Simulation summary

We ran r2SCAN meta-GGA on KCr27S42 [P-3] (remark: the magnetic order is undecided) and found that its maximum local magnetic moment is 2.77 μ_B, its magnetisation μ0M is 0.47 T, its unsigned degree of spin polarisation at EF is 100 % and its energy gain of the FM state over the most stable alternative spin configuration is -5 meV per magnetic atom.